DFT results

According to DFT (PBEsol), the step along [010] on the Al-ended (100) surface of NiAl (space group Pm-3m) (unreconstructed, one layer high, from the vicinal (301) surface with terraces 8.6 Å wide, second lowest-energy edge termination in PBEsol at midway chemical potentials, whose least coordinated atom is Al with 6 neighbours, with 0.5 more Al atoms per period than the crystal and its terraces would have) has a number of missing neighbours per period (within 2.98 Å, beyond the terraces') of 6, a step period of 2.86 Å and a step height of 2.86 Å.